Simulation summary

thermal ALD of ZrSi2 on Si-terminated ZrSi2(021) (axes c < a < b) from Zr(CH3O)(MeCp)2(CH3), then Si3H8, doses: 10 Pa for 2 s then 100 Pa for 10 s, with 5 s purges
functional: a mean-field microkinetic model on RPBE//rev-vdW-DF2 (worse than guessing on published processes)
remark: this model missed its lab check; the model has no sink for the precursor's carbon, so any that stays limits growth; no growth of ZrSi2; that may be false, as this functional puts deposition too far uphill
net growth per cycle (GPC) of Si at 100 °C: 0.00 atoms/nm²
net growth per cycle (GPC) of Zr at 100 °C: 0.00 atoms/nm²
net growth per cycle (GPC) of Si at 200 °C: 0.00 atoms/nm²
net growth per cycle (GPC) of Zr at 200 °C: 0.00 atoms/nm²